{"formula": "(Zn, Nb) co-doped layered hexagonal GaN with 4.17% Zn and 2.08% Nb on the cation sites, layers held flat", "case": "cell and ions relaxed to zero stress, single Ga₄₅Zn₂NbN₄₈ SQS cell", "xc": "PBEsol", "remark": "not checked against measurements", "relative energy with respect to the wurtzite phase [meV per formula unit]": 420.4}
{"formula": "bond-breaking step that turns adsorbed CH₃CH(CH₂)CH₃ into adsorbed CH₃C(CH₂)CH₃ plus hydrogen adatom on Al/Sc-terminated Al₃Sc(111)", "xc": "harmonic transition-state theory on optB88-vdW//rev-vdW-DF2", "remark": "the same calculation in rev-vdW-DF2 missed its lab check on barriers", "log10 of the rate constant of the forward reaction in s⁻¹ at 200 °C": 7.8, "log10 of the rate constant of the forward reaction in s⁻¹ at 300 °C": 8.8, "log10 of the rate constant of the forward reaction in s⁻¹ at 400 °C": 9.5, "log10(k_rev/s⁻¹) at 300 °C, per site at unit coverages": 7.7}
{"formula": "solution-phase equilibrium [Ru(OH)₃(H₂O)₃]⁺ ⇄ [Ru(OH)₄(H₂O)₂] + H⁺ (solvent: water)", "xc": "LC-ωPBE-D3(BJ)/SMD//B3LYP-D4 with no outer waters and a literature proton hydration energy", "remark": "the same calculation in ωB97M-V/SMD missed its lab check; the method's mean absolute error on like measurements is 4.1 log units", "pKa (25 °C)": 2.9}
{"formula": "pristine (001) facet of C54-type TiSi₂", "case": "surface Ti atom (bonded to H and 8 Si; level with the adsorbate-free surface's top heavy atom) beside reacted SiHMe3 (split into C3H9Si (on Si and Ti) and H (on Si and Ti)), adsorbed at a surface density of 0.64 × 10¹⁴ per cm²", "xc": "r2SCAN on r2SCAN+rVV10 geometries", "remark": "the thin slab distorts; the surface is metastable, as it has a lower form; other products may be lower", "Bader atomic charge q(Ti) in the electronic ground state [e]": 1.24, "Bader charge on core-ionised Ti, counting the hole's positive charge [e]": 0.84}
{"formula": "cobalt monosilicide", "sg": "P2₁3", "case": "self-supporting film (orientation (100), thickness 0.66 nm), 12 atomic layers, both surfaces Co/Si-terminated and cleaved 1.32 Å above the next Co/Si layer", "xc": "PBEsol on rescaled r2SCAN geometries", "remark": "functionals differ widely on its moments", "maximum atomic magnetic moment [Bohr magnetons]": 0.19, "min. on-site moment μ_min (negative if antiparallel to μ_max) [Bohr magnetons]": 0.00, "summed site magnetic moments Σm_i per 12-atom cell [Bohr magnetons]": 0.68}
{"formula": "gaseous Rh(dmae)", "case": "name: (2-dimethylaminoethoxo)rhodium", "xc": "B2GP-PLYP-D3(BJ)//ωB97X-D3(BJ)", "remark": "a ground state's spin is unsure", "singlet–triplet electronic energy gap (ET − ES) [eV]": 0.00}
{"formula": "β-silicon nitride", "sg": "P6₃/m", "case": "silicon–nitrogen divacancy, N site with Si coordination number 3 and average bond distance 1.73 Å, supercell moment 1 μB for charge -2, 0 μB for charge -3", "xc": "HISS", "remark": "one charge is never the lowest (negative U); this method missed its lab check", "(2-/3-) CTL above the VBM [eV]": 2.94, "(2-/3-) CTL below the CBM [eV]": 3.69}
{"formula": "bare (0001) face of cobalt", "case": "reaction Ru(dmbd)(CO)3 → Ru(dmbd)(CO)2* + CO* (Ru(dmbd)(CO)3 = tricarbonyl(2,3-dimethylbutadiene)ruthenium), slab cell with a surface area of 0.84 nm²", "xc": "r2SCAN+rVV10", "Bader charge of the reacting Co atom at the transition state [e]": 0.04, "Bader charge of the reacting Ru atom at the transition state [e]": 0.64, "Bader charge of the reacting C atom at the transition state [e]": 0.64}
{"formula": "the aqueous equilibrium [Ru(H2O)6]³⁺ + C5H10NO2S⁻ ⇌ [Ru(C5H10NO2S)(H2O)3]²⁺ + 3 H2O", "case": "ligand, in any protonation state: L-methioninate", "xc": "ωB97M-V/SMD//B3LYP-D4 with 12 explicit outer waters", "remark": "this method missed its lab check; the method's mean absolute error on like measurements is 1.8 log units", "lg K for complex formation at 25 °C": 19.2, "standard Gibbs free energy of reaction at 25 °C [kJ/mol]": -109.4}
{"formula": "pristine CoSi₂(111) terminated by a complete Si–Co–Si triple layer", "case": "O atom (bonded to C, and to Si of the surface; O-C 1.39 Å, O-surface Si 1.75 Å) of intact adsorbed W(CO)6, adsorbed at a surface density of 0.91 × 10¹⁴ per cm²", "xc": "r2SCAN ΔSCF on r2SCAN+rVV10 geometries", "remark": "its lab check passed, but had no case like this; partly dissociated, with a bond stretched by over 18%; at best metastable, as a reacted form is lower", "O 1s core-level binding energy relative to EF (calibrated against one experimental peak) [eV]": 530.93}
{"formula": "gaseous CdBr", "case": "name: cadmium monobromide", "xc": "ωB97M-V//ωB97X-D3(BJ)", "remark": "not checked against measurements", "vertical ionization energy [eV]": 8.42, "ionization energy (adiabatic) [eV]": 8.35, "E(neutral) − E(anion) with both at the neutral equilibrium geometry [eV]": 2.08, "adiabatic electron affinity [eV]": 2.35, "vertical detachment energy (VDE) of the anion [eV]": 2.69}
{"formula": "organosilicate glass (SiCOH) with one methyl group to three Si (modelled as Si30C10O55H30)", "case": "one NO molecule, at one cell's bottleneck, centred 1.45 Å from the nearest atom of the undisturbed glass, closest contact N to H 2.37 Å, at the transition state", "xc": "r2SCAN+rVV10", "remark": "the glass is a bond-switching model; the search can miss sites where the gas takes an electron or reacts", "highest harmonic frequency of the guest (host atoms fixed) [1/cm]": 1980, "2nd largest harmonic wavenumber of the guest species with the host immobilized [1/cm]": 210, "rigid-host harmonic frequency ω of guest mode 3 (in descending order of frequency) [1/cm]": 160, "4th highest harmonic normal-mode frequency of the gas species with the glass network fixed [1/cm]": 130, "5th highest harmonic normal-mode frequency of the gas species with the glass network fixed [1/cm]": 120}